At the transition-state theory with Eckart tunneling on r2SCAN-D4//ωB97X-D3(BJ) level, the gas-phase ligand exchange Al(CH3)2Cl + SiH3N(CH3)2 → Al(N(CH3)2)(CH3)Cl + SiH3CH3 (remark: not checked against measurements; overstated, as the saddle lies below the reactants) shows a log₁₀ of the second-order rate constant (cm³ molecule⁻¹ s⁻¹) in the infinite-pressure limit at 100 °C of -17.3, a log₁₀ of the second-order rate constant (cm³ molecule⁻¹ s⁻¹) in the infinite-pressure limit at 200 °C of -17.2, a log₁₀ of the second-order rate constant (cm³ molecule⁻¹ s⁻¹) in the infinite-pressure limit at 300 °C of -17.0 and a log₁₀ of the second-order rate constant (cm³ molecule⁻¹ s⁻¹) in the infinite-pressure limit at 400 °C of -16.9.

According to transition-state theory with Eckart tunneling on PW6B95-D3(BJ)//ωB97X-D3(BJ), the gas-phase abstraction Ru(PhEt)(chd) + H → Ru(cyclo[C(CH2CH2)CHCHCHCHCH])(chd) + H2 (PhEt: ethylbenzene, chd: 1,3-cyclohexadiene) (remark: not checked against measurements) has a log₁₀ of the second-order rate constant (cm³ molecule⁻¹ s⁻¹) in the infinite-pressure limit at 100 °C of -15.0, a log₁₀ of the second-order rate constant (cm³ molecule⁻¹ s⁻¹) in the infinite-pressure limit at 200 °C of -14.2, a log₁₀ of the second-order rate constant (cm³ molecule⁻¹ s⁻¹) in the infinite-pressure limit at 300 °C of -13.6 and a log₁₀ of the second-order rate constant (cm³ molecule⁻¹ s⁻¹) in the infinite-pressure limit at 400 °C of -13.1.

At the transition-state theory with Eckart tunneling on PW6B95-D3(BJ)//ωB97X-D3(BJ) level, the gas-phase reaction CoCp2 + Si(NH2)4 → Co(NHSi(NH2)3)Cp + CpH (second reactant: a molecular model of an amino group; surface modeled: silicon nitride) (remark: not checked against measurements; another of the model's groups binds in the highest saddle, which may lie too low; needs a change of spin, so may be far slower) shows a log10 of the high-pressure-limit rate constant (cm³ molecule⁻¹ s⁻¹) at 100 °C on the quartet surface of -27.5, a log10 of the high-pressure-limit rate constant (cm³ molecule⁻¹ s⁻¹) at 200 °C on the quartet surface of -24.8, a log10 of the high-pressure-limit rate constant (cm³ molecule⁻¹ s⁻¹) at 300 °C on the quartet surface of -22.9 and a log10 of the high-pressure-limit rate constant (cm³ molecule⁻¹ s⁻¹) at 400 °C on the quartet surface of -21.6.

According to transition-state theory with Eckart tunneling on r2SCAN-D4//ωB97X-D3(BJ), the gas-phase reaction Hf(CH3)2Cp2 + Si(OH)(CH3)(OSiH3)2 → Hf(OSi(CH3)(OSiH3)2)(CH3)2Cp + CpH (second reactant: a molecular model of a silanol beside a methyl; surface modeled: a low-k organosilicate) (remark: not checked against measurements; part of the path wasn't followed, so the barrier may be higher) has a log₁₀ of the second-order rate constant (cm³ molecule⁻¹ s⁻¹) in the infinite-pressure limit at 100 °C of -22.7, a log₁₀ of the second-order rate constant (cm³ molecule⁻¹ s⁻¹) in the infinite-pressure limit at 200 °C of -21.6, a log₁₀ of the second-order rate constant (cm³ molecule⁻¹ s⁻¹) in the infinite-pressure limit at 300 °C of -20.9 and a log₁₀ of the second-order rate constant (cm³ molecule⁻¹ s⁻¹) in the infinite-pressure limit at 400 °C of -20.3.

According to transition-state theory with Eckart tunneling on r2SCAN-D4//ωB97X-D3(BJ), the oxygen-transfer redox reaction Ni(CO)3(g) + N2O(g) → NiO(CO)3(g) + N2(g) (remark: the same calculation in ωB97M-V missed its lab check on rates; needs a change of spin, so may be far slower; a far lower saddle may exist; a path in another spin may be far faster) has a log10 of the triplet-channel high-pressure limiting rate coefficient in cm³ molecule⁻¹ s⁻¹ at 100 °C of -44.5, a log10 of the triplet-channel high-pressure limiting rate coefficient in cm³ molecule⁻¹ s⁻¹ at 200 °C of -37.6, a log10 of the triplet-channel high-pressure limiting rate coefficient in cm³ molecule⁻¹ s⁻¹ at 300 °C of -33.2 and a log10 of the triplet-channel high-pressure limiting rate coefficient in cm³ molecule⁻¹ s⁻¹ at 400 °C of -30.0.

According to transition-state theory with Eckart tunneling on PBE0-D3(BJ)//ωB97X-D3(BJ), the gas-phase oxidative addition Mo(CH2CHCH2)Cp(CO) + H2 → MoH2(CH2CHCH2)Cp(CO) (remark: the same calculation in ωB97M-V missed its lab check on rates; in ωB97M-V at 300 °C it's limited by collisions, so only an upper bound; overstated, as the saddle lies below the reactants; may be far slower at low pressure) has a log₁₀ of the second-order rate constant (cm³ molecule⁻¹ s⁻¹) in the infinite-pressure limit at 100 °C of -8.8, a log₁₀ of the second-order rate constant (cm³ molecule⁻¹ s⁻¹) in the infinite-pressure limit at 200 °C of -8.8, a log₁₀ of the second-order rate constant (cm³ molecule⁻¹ s⁻¹) in the infinite-pressure limit at 300 °C of -8.7 and a log₁₀ of the second-order rate constant (cm³ molecule⁻¹ s⁻¹) in the infinite-pressure limit at 400 °C of -8.7.

At the transition-state theory with Eckart tunneling on r2SCAN-D4//ωB97X-D3(BJ) level, the ligand redistribution AlH(CH3)2(g) + Zn(C2H5)2(g) → AlH(C2H5)(CH3)(g) + Zn(C2H5)(CH3)(g) (remark: not checked against measurements; part of the path wasn't followed, so the barrier may be higher; overstated, as the saddle lies below the reactants; another path may be far faster) shows a log₁₀ of the second-order rate constant (cm³ molecule⁻¹ s⁻¹) in the infinite-pressure limit at 100 °C of -9.6, a log₁₀ of the second-order rate constant (cm³ molecule⁻¹ s⁻¹) in the infinite-pressure limit at 200 °C of -10.4, a log₁₀ of the second-order rate constant (cm³ molecule⁻¹ s⁻¹) in the infinite-pressure limit at 300 °C of -11.2 and a log₁₀ of the second-order rate constant (cm³ molecule⁻¹ s⁻¹) in the infinite-pressure limit at 400 °C of -11.7.

According to transition-state theory with Eckart tunneling on r2SCAN-D4//ωB97X-D3(BJ), the protonolysis reaction IrF6 + HN(CH3)2 → Ir(N(CH3)2)F5 + HF in the gas phase (remark: the same calculation in ωB97M-V missed its lab check on rates; needs a change of spin, so may be far slower; strong spin-orbit coupling is left out) has a log10 of the high-pressure-limit rate constant (cm³ molecule⁻¹ s⁻¹) at 100 °C on the quartet surface of -20.2, a log10 of the high-pressure-limit rate constant (cm³ molecule⁻¹ s⁻¹) at 200 °C on the quartet surface of -18.5, a log10 of the high-pressure-limit rate constant (cm³ molecule⁻¹ s⁻¹) at 300 °C on the quartet surface of -17.4 and a log10 of the high-pressure-limit rate constant (cm³ molecule⁻¹ s⁻¹) at 400 °C on the quartet surface of -16.5.

According to transition-state theory with Eckart tunneling on CCSD(T)//ωB97X-D3(BJ), the formation of MoO2Cl and SiCl4 from MoO2Cl2 and SiCl3 via gas-phase abstraction (remark: not checked against measurements; overstated, as the saddle lies below the reactants; its basis overbinds saddles with such heavy atoms, so the barrier is probably too low) has a log₁₀ of the second-order rate constant (cm³ molecule⁻¹ s⁻¹) in the infinite-pressure limit at 100 °C of -15.4, a log₁₀ of the second-order rate constant (cm³ molecule⁻¹ s⁻¹) in the infinite-pressure limit at 200 °C of -15.4, a log₁₀ of the second-order rate constant (cm³ molecule⁻¹ s⁻¹) in the infinite-pressure limit at 300 °C of -15.4 and a log₁₀ of the second-order rate constant (cm³ molecule⁻¹ s⁻¹) in the infinite-pressure limit at 400 °C of -15.4.

At the transition-state theory with Eckart tunneling on ωB97M-V//ωB97X-D3(BJ) level, the formation of Zn(C2H4)(C2H5) and H2O from Zn(C2H5)2 and OH via gas-phase abstraction (remark: in ωB97M-V at 300 °C it's limited by collisions, so only an upper bound; overstated, as the saddle lies below the reactants) shows a log₁₀ of the second-order rate constant (cm³ molecule⁻¹ s⁻¹) in the infinite-pressure limit at 100 °C of -9.2, a log₁₀ of the second-order rate constant (cm³ molecule⁻¹ s⁻¹) in the infinite-pressure limit at 200 °C of -9.2, a log₁₀ of the second-order rate constant (cm³ molecule⁻¹ s⁻¹) in the infinite-pressure limit at 300 °C of -9.2 and a log₁₀ of the second-order rate constant (cm³ molecule⁻¹ s⁻¹) in the infinite-pressure limit at 400 °C of -9.1.

At the transition-state theory with Eckart tunneling on PW6B95-D3(BJ)//ωB97X-D3(BJ) level, the gas-phase ligand exchange GeCl4 + Al(N(CH3)2)3 → GeCl3N(CH3)2 + Al(N(CH3)2)2Cl (remark: not checked against measurements; overstated, as the saddle lies below the reactants) shows a log₁₀ of the second-order rate constant (cm³ molecule⁻¹ s⁻¹) in the infinite-pressure limit at 100 °C of -14.5, a log₁₀ of the second-order rate constant (cm³ molecule⁻¹ s⁻¹) in the infinite-pressure limit at 200 °C of -14.6, a log₁₀ of the second-order rate constant (cm³ molecule⁻¹ s⁻¹) in the infinite-pressure limit at 300 °C of -14.7 and a log₁₀ of the second-order rate constant (cm³ molecule⁻¹ s⁻¹) in the infinite-pressure limit at 400 °C of -14.7.

According to transition-state theory with Eckart tunneling on PW6B95-D3(BJ)//ωB97X-D3(BJ), the gas-phase ligand exchange Rh(CH2CHCHCH2)Cp + AlCl3 → Rh(CH2CHCHCH2)Cl + AlCpCl2 (remark: not checked against measurements; in ωB97M-V at 300 °C it's limited by the products' separation, so only an upper bound; overstated, as the saddle lies below the reactants) has a log₁₀ of the second-order rate constant (cm³ molecule⁻¹ s⁻¹) in the infinite-pressure limit at 100 °C of -27.1, a log₁₀ of the second-order rate constant (cm³ molecule⁻¹ s⁻¹) in the infinite-pressure limit at 200 °C of -23.0, a log₁₀ of the second-order rate constant (cm³ molecule⁻¹ s⁻¹) in the infinite-pressure limit at 300 °C of -20.4 and a log₁₀ of the second-order rate constant (cm³ molecule⁻¹ s⁻¹) in the infinite-pressure limit at 400 °C of -18.5.

At the transition-state theory with Eckart tunneling on r2SCAN-D4//ωB97X-D3(BJ) level, the gas-phase reaction Si(CH3)3(OCH3) + cyclo[NHSiH2NHSiH2] → Si(CH3)3(cyclo[NSiH2NHSiH2]) + CH3OH (second reactant: a molecular model of a silazane ring of two Si; surface modeled: silicon nitride) (remark: not checked against measurements; a structure keeps a stray imaginary mode) shows a log₁₀ of the second-order rate constant (cm³ molecule⁻¹ s⁻¹) in the infinite-pressure limit at 100 °C of -35.6, a log₁₀ of the second-order rate constant (cm³ molecule⁻¹ s⁻¹) in the infinite-pressure limit at 200 °C of -31.4, a log₁₀ of the second-order rate constant (cm³ molecule⁻¹ s⁻¹) in the infinite-pressure limit at 300 °C of -28.6 and a log₁₀ of the second-order rate constant (cm³ molecule⁻¹ s⁻¹) in the infinite-pressure limit at 400 °C of -26.7.

At the transition-state theory with Eckart tunneling on r2SCAN-D4//ωB97X-D3(BJ) level, gas-phase abstraction from SiH4 by atomic oxygen to form SiH3 and OH (remark: a structure keeps a stray imaginary mode) shows a log₁₀ of the second-order rate constant (cm³ molecule⁻¹ s⁻¹) in the infinite-pressure limit at 100 °C of -9.2, a log₁₀ of the second-order rate constant (cm³ molecule⁻¹ s⁻¹) in the infinite-pressure limit at 200 °C of -9.2, a log₁₀ of the second-order rate constant (cm³ molecule⁻¹ s⁻¹) in the infinite-pressure limit at 300 °C of -9.2 and a log₁₀ of the second-order rate constant (cm³ molecule⁻¹ s⁻¹) in the infinite-pressure limit at 400 °C of -9.2.

According to transition-state theory with Eckart tunneling on r2SCAN-D4//ωB97X-D3(BJ), the ligand redistribution IrF6(g) + TiCl4(g) → IrClF5(g) + TiCl3F(g) (remark: not checked against measurements; strong spin-orbit coupling is left out) has a log₁₀ of the second-order rate constant (cm³ molecule⁻¹ s⁻¹) in the infinite-pressure limit at 100 °C of -31.7, a log₁₀ of the second-order rate constant (cm³ molecule⁻¹ s⁻¹) in the infinite-pressure limit at 200 °C of -27.8, a log₁₀ of the second-order rate constant (cm³ molecule⁻¹ s⁻¹) in the infinite-pressure limit at 300 °C of -25.3 and a log₁₀ of the second-order rate constant (cm³ molecule⁻¹ s⁻¹) in the infinite-pressure limit at 400 °C of -23.5.

At the transition-state theory with Eckart tunneling on PW6B95-D3(BJ)//ωB97X-D3(BJ) level, the conversion of MoO2Cl2 and SiH3N(CH3)2 into MoO2(N(CH3)2)Cl and SiH3Cl by ligand exchange in the vapor phase (remark: not checked against measurements) shows a log₁₀ of the second-order rate constant (cm³ molecule⁻¹ s⁻¹) in the infinite-pressure limit at 100 °C of -19.0, a log₁₀ of the second-order rate constant (cm³ molecule⁻¹ s⁻¹) in the infinite-pressure limit at 200 °C of -18.4, a log₁₀ of the second-order rate constant (cm³ molecule⁻¹ s⁻¹) in the infinite-pressure limit at 300 °C of -17.9 and a log₁₀ of the second-order rate constant (cm³ molecule⁻¹ s⁻¹) in the infinite-pressure limit at 400 °C of -17.6.

At the transition-state theory with Eckart tunneling on PW6B95-D3(BJ)//ωB97X-D3(BJ) (ωB97X-V for some structures) level, MoCl5 + SiH4 → Mo(SiH3)Cl4 + HCl (silylation, gas phase) (remark: not checked against measurements) shows a log₁₀ of the second-order rate constant (cm³ molecule⁻¹ s⁻¹) in the infinite-pressure limit at 100 °C of -24.5, a log₁₀ of the second-order rate constant (cm³ molecule⁻¹ s⁻¹) in the infinite-pressure limit at 200 °C of -22.1, a log₁₀ of the second-order rate constant (cm³ molecule⁻¹ s⁻¹) in the infinite-pressure limit at 300 °C of -20.5 and a log₁₀ of the second-order rate constant (cm³ molecule⁻¹ s⁻¹) in the infinite-pressure limit at 400 °C of -19.3.

According to transition-state theory with Eckart tunneling on PW6B95-D3(BJ)//ωB97X-D3(BJ), the formation of HfI3 and SiH3I from HfI4 and SiH3 via gas-phase abstraction (remark: not checked against measurements; a lower saddle may exist; strong spin-orbit coupling is left out) has a log₁₀ of the second-order rate constant (cm³ molecule⁻¹ s⁻¹) in the infinite-pressure limit at 100 °C of -17.9, a log₁₀ of the second-order rate constant (cm³ molecule⁻¹ s⁻¹) in the infinite-pressure limit at 200 °C of -17.1, a log₁₀ of the second-order rate constant (cm³ molecule⁻¹ s⁻¹) in the infinite-pressure limit at 300 °C of -16.5 and a log₁₀ of the second-order rate constant (cm³ molecule⁻¹ s⁻¹) in the infinite-pressure limit at 400 °C of -16.1.

At the transition-state theory with Eckart tunneling on ωB97M-V//ωB97X-D3(BJ) level, the gas-phase protolysis Si(CH3)3(N(CH3)2) + HCl → SiCl(CH3)2(N(CH3)2) + CH4 (remark: this method missed its lab check on rates) shows a log₁₀ of the second-order rate constant (cm³ molecule⁻¹ s⁻¹) in the infinite-pressure limit at 100 °C of -31.7, a log₁₀ of the second-order rate constant (cm³ molecule⁻¹ s⁻¹) in the infinite-pressure limit at 200 °C of -28.0, a log₁₀ of the second-order rate constant (cm³ molecule⁻¹ s⁻¹) in the infinite-pressure limit at 300 °C of -25.5 and a log₁₀ of the second-order rate constant (cm³ molecule⁻¹ s⁻¹) in the infinite-pressure limit at 400 °C of -23.8.

According to transition-state theory with Eckart tunneling on ωB97M-V//ωB97X-D3(BJ), the gas-phase protolysis Pt(CH3)3Cp + CH3OH → Pt(CH3O)(CH3)2Cp + CH4 (remark: this method missed its lab check on rates) has a log₁₀ of the second-order rate constant (cm³ molecule⁻¹ s⁻¹) in the infinite-pressure limit at 100 °C of -40.5, a log₁₀ of the second-order rate constant (cm³ molecule⁻¹ s⁻¹) in the infinite-pressure limit at 200 °C of -35.2, a log₁₀ of the second-order rate constant (cm³ molecule⁻¹ s⁻¹) in the infinite-pressure limit at 300 °C of -31.6 and a log₁₀ of the second-order rate constant (cm³ molecule⁻¹ s⁻¹) in the infinite-pressure limit at 400 °C of -29.1.

According to transition-state theory with Eckart tunneling on ωB97M-V//ωB97X-D3(BJ), the gas-phase ligand exchange RuCl2(CO)3 + AlH3 → RuHCl(CO)3 + AlH2Cl (remark: not checked against measurements; in ωB97M-V at 300 °C it's limited by collisions, so only an upper bound; overstated, as the saddle lies below the reactants; the pair may be trapped as a complex) has a log₁₀ of the second-order rate constant (cm³ molecule⁻¹ s⁻¹) in the infinite-pressure limit at 100 °C of -9.4, a log₁₀ of the second-order rate constant (cm³ molecule⁻¹ s⁻¹) in the infinite-pressure limit at 200 °C of -9.3, a log₁₀ of the second-order rate constant (cm³ molecule⁻¹ s⁻¹) in the infinite-pressure limit at 300 °C of -9.3 and a log₁₀ of the second-order rate constant (cm³ molecule⁻¹ s⁻¹) in the infinite-pressure limit at 400 °C of -9.2.

At the transition-state theory with Eckart tunneling on CCSD(T)//ωB97X-D3(BJ) level, the gas-phase abstraction WCl6 + CH3 → WCl5 + CH3Cl (remark: not checked against measurements; overstated, as the saddle lies below the reactants; strong spin-orbit coupling is left out; its basis overbinds saddles with such heavy atoms, so the barrier is probably too low) shows a log₁₀ of the second-order rate constant (cm³ molecule⁻¹ s⁻¹) in the infinite-pressure limit at 100 °C of -12.3, a log₁₀ of the second-order rate constant (cm³ molecule⁻¹ s⁻¹) in the infinite-pressure limit at 200 °C of -12.1, a log₁₀ of the second-order rate constant (cm³ molecule⁻¹ s⁻¹) in the infinite-pressure limit at 300 °C of -11.9 and a log₁₀ of the second-order rate constant (cm³ molecule⁻¹ s⁻¹) in the infinite-pressure limit at 400 °C of -11.7.

At the transition-state theory with Eckart tunneling on PW6B95-D3(BJ)//ωB97X-D3(BJ) level, the gas-phase reaction SiCl3(CH2CH2CH3) + SiF(OSiH3)3 → SiFCl2(CH2CH2CH3) + SiCl(OSiH3)3 (second reactant: a molecular model of a fluoride; surface modeled: silica) (remark: not checked against measurements) shows a log₁₀ of the second-order rate constant (cm³ molecule⁻¹ s⁻¹) in the infinite-pressure limit at 100 °C of -39.1, a log₁₀ of the second-order rate constant (cm³ molecule⁻¹ s⁻¹) in the infinite-pressure limit at 200 °C of -34.4, a log₁₀ of the second-order rate constant (cm³ molecule⁻¹ s⁻¹) in the infinite-pressure limit at 300 °C of -31.2 and a log₁₀ of the second-order rate constant (cm³ molecule⁻¹ s⁻¹) in the infinite-pressure limit at 400 °C of -29.0.

According to transition-state theory with Eckart tunneling on PW6B95-D3(BJ)//ωB97X-D3(BJ), the gas-phase silylation Mo((CH3)3CN)2(N(CH3)2)2 + Si2H6 → Mo((CH3)3CN)2(N(CH3)2)(SiH3) + SiH3N(CH3)2 (remark: not checked against measurements) has a log₁₀ of the second-order rate constant (cm³ molecule⁻¹ s⁻¹) in the infinite-pressure limit at 100 °C of -25.7, a log₁₀ of the second-order rate constant (cm³ molecule⁻¹ s⁻¹) in the infinite-pressure limit at 200 °C of -23.9, a log₁₀ of the second-order rate constant (cm³ molecule⁻¹ s⁻¹) in the infinite-pressure limit at 300 °C of -22.7 and a log₁₀ of the second-order rate constant (cm³ molecule⁻¹ s⁻¹) in the infinite-pressure limit at 400 °C of -21.8.

At the transition-state theory with Eckart tunneling on PBE0-D3(BJ)//ωB97X-D3(BJ) level, the gas-phase oxidative addition Ru(C2H5)Cp(CO) + H2 → RuH2(C2H5)Cp(CO) (remark: the same calculation in ωB97M-V missed its lab check on rates; part of the path wasn't followed, so the barrier may be higher; a lower saddle may exist; one step's saddle wasn't found in DFT; may be far slower at low pressure) shows a log₁₀ of the second-order rate constant (cm³ molecule⁻¹ s⁻¹) in the infinite-pressure limit at 100 °C of -18.6, a log₁₀ of the second-order rate constant (cm³ molecule⁻¹ s⁻¹) in the infinite-pressure limit at 200 °C of -16.8, a log₁₀ of the second-order rate constant (cm³ molecule⁻¹ s⁻¹) in the infinite-pressure limit at 300 °C of -15.5 and a log₁₀ of the second-order rate constant (cm³ molecule⁻¹ s⁻¹) in the infinite-pressure limit at 400 °C of -14.6.

At the transition-state theory with Eckart tunneling on PBE0-D3(BJ)//ωB97X-D3(BJ) level, the gas-phase reaction Ru(C2H5)Cp(CO)2 + HOSiH2OSiH2OH → Ru(OSiH2OSiH2OH)Cp(CO)2 + C2H6 (second reactant: a molecular model of a pair of neighbouring silanols; surface modeled: silica) (remark: not checked against measurements; a proton relay through the neighboring OH wasn't searched, and can be far lower; a lower saddle may exist) shows a log₁₀ of the second-order rate constant (cm³ molecule⁻¹ s⁻¹) in the infinite-pressure limit at 100 °C of -36.6, a log₁₀ of the second-order rate constant (cm³ molecule⁻¹ s⁻¹) in the infinite-pressure limit at 200 °C of -32.4, a log₁₀ of the second-order rate constant (cm³ molecule⁻¹ s⁻¹) in the infinite-pressure limit at 300 °C of -29.7 and a log₁₀ of the second-order rate constant (cm³ molecule⁻¹ s⁻¹) in the infinite-pressure limit at 400 °C of -27.8.

According to transition-state theory with Eckart tunneling on CCSD(T)//ωB97X-D3(BJ), gas-phase abstraction from In(CH3)3 by atomic hydrogen to form In(CH2)(CH3)2 and H2 (remark: this method's rates of abstraction were about tenfold off measurements; its basis overbinds saddles with such heavy atoms, so the barrier is probably too low) has a log₁₀ of the second-order rate constant (cm³ molecule⁻¹ s⁻¹) in the infinite-pressure limit at 100 °C of -14.9, a log₁₀ of the second-order rate constant (cm³ molecule⁻¹ s⁻¹) in the infinite-pressure limit at 200 °C of -14.0, a log₁₀ of the second-order rate constant (cm³ molecule⁻¹ s⁻¹) in the infinite-pressure limit at 300 °C of -13.4 and a log₁₀ of the second-order rate constant (cm³ molecule⁻¹ s⁻¹) in the infinite-pressure limit at 400 °C of -12.9.

At the transition-state theory with Eckart tunneling on ωB97M-V//ωB97X-D3(BJ) level, the gas-phase protolysis BCl3 + H2O2 → BCl2OOH + HCl (remark: this method missed its lab check on rates) shows a log₁₀ of the second-order rate constant (cm³ molecule⁻¹ s⁻¹) in the infinite-pressure limit at 100 °C of -20.7, a log₁₀ of the second-order rate constant (cm³ molecule⁻¹ s⁻¹) in the infinite-pressure limit at 200 °C of -19.3, a log₁₀ of the second-order rate constant (cm³ molecule⁻¹ s⁻¹) in the infinite-pressure limit at 300 °C of -18.3 and a log₁₀ of the second-order rate constant (cm³ molecule⁻¹ s⁻¹) in the infinite-pressure limit at 400 °C of -17.6.

According to transition-state theory with Eckart tunneling on PBE0-D3(BJ)//ωB97X-D3(BJ), the gas-phase reaction Hf(MeCp)2(CH3)2 + SiH3OH → Hf(OSiH3)(MeCp)2(CH3) + CH4 (second reactant: a molecular model of a lone silanol, in its smallest model; surface modeled: silica) (remark: not checked against measurements) has a log₁₀ of the second-order rate constant (cm³ molecule⁻¹ s⁻¹) in the infinite-pressure limit at 100 °C of -17.3, a log₁₀ of the second-order rate constant (cm³ molecule⁻¹ s⁻¹) in the infinite-pressure limit at 200 °C of -17.1, a log₁₀ of the second-order rate constant (cm³ molecule⁻¹ s⁻¹) in the infinite-pressure limit at 300 °C of -16.9 and a log₁₀ of the second-order rate constant (cm³ molecule⁻¹ s⁻¹) in the infinite-pressure limit at 400 °C of -16.8.

At the transition-state theory with Eckart tunneling on PW6B95-D3(BJ)//ωB97X-D3(BJ) level, the gas-phase reaction MoO2Br2 + cyclo[NHSiH2NHSiH2] → MoO(cyclo[NSiH2NHSiH2])(OH)Br2 (second reactant: a molecular model of a silazane ring of two Si; surface modeled: silicon nitride) (remark: not checked against measurements; a structure keeps a stray imaginary mode) shows a log₁₀ of the second-order rate constant (cm³ molecule⁻¹ s⁻¹) in the infinite-pressure limit at 100 °C of -28.1, a log₁₀ of the second-order rate constant (cm³ molecule⁻¹ s⁻¹) in the infinite-pressure limit at 200 °C of -25.5, a log₁₀ of the second-order rate constant (cm³ molecule⁻¹ s⁻¹) in the infinite-pressure limit at 300 °C of -23.8 and a log₁₀ of the second-order rate constant (cm³ molecule⁻¹ s⁻¹) in the infinite-pressure limit at 400 °C of -22.5.

At the transition-state theory with Eckart tunneling on PBE0-D3(BJ)//ωB97X-D3(BJ) (ωB97X-V for some structures) level, the gas-phase addition MoOCl4 + CH3OH → Mo(CH3O)(OH)Cl4 (remark: not checked against measurements; may be far slower at low pressure) shows a log₁₀ of the second-order rate constant (cm³ molecule⁻¹ s⁻¹) in the infinite-pressure limit at 100 °C of -26.0, a log₁₀ of the second-order rate constant (cm³ molecule⁻¹ s⁻¹) in the infinite-pressure limit at 200 °C of -23.6, a log₁₀ of the second-order rate constant (cm³ molecule⁻¹ s⁻¹) in the infinite-pressure limit at 300 °C of -22.0 and a log₁₀ of the second-order rate constant (cm³ molecule⁻¹ s⁻¹) in the infinite-pressure limit at 400 °C of -20.9.

According to transition-state theory with Eckart tunneling on r2SCAN-D4//ωB97X-D3(BJ), the protonolysis reaction AlH(CH3)2(g) + HCl(g) → AlH(CH3)Cl(g) + CH4(g) (remark: the same calculation in ωB97M-V missed its lab check on rates) has a log₁₀ of the second-order rate constant (cm³ molecule⁻¹ s⁻¹) in the infinite-pressure limit at 100 °C of -10.7, a log₁₀ of the second-order rate constant (cm³ molecule⁻¹ s⁻¹) in the infinite-pressure limit at 200 °C of -11.1, a log₁₀ of the second-order rate constant (cm³ molecule⁻¹ s⁻¹) in the infinite-pressure limit at 300 °C of -11.4 and a log₁₀ of the second-order rate constant (cm³ molecule⁻¹ s⁻¹) in the infinite-pressure limit at 400 °C of -11.6.